| compound | system | theory | remark | optical permittivity perpendicular to c | optical permittivity along c |
|---|---|---|---|---|---|
| hexagonal wurtzite AlN containing yttrium on 8.33% of cation sites, arranged as whole columns along [0001] | σ = 0, Al₄₄Y₄N₄₈ supercell | DFT (LDA) | the same calculation in r2SCAN+rVV10 missed its lab check | 4.79 | 4.89 |